| formula | symmetry | functional | result |
|---|---|---|---|
| Al3NiSc | Pnma | DFT (r2SCAN) | mean Bader basin volume (Sc) 12.7 Å³; mean Bader basin volume (Ni) 28.9 Å³; mean Bader basin volume (Al) 13.0 Å³ |
| InCu14Co | Amm2 | DFT (r2SCAN) | mean Bader charge (Co) 0.02 e; mean Bader charge (Cu) -0.03 e; mean Bader charge (In) 0.38 e |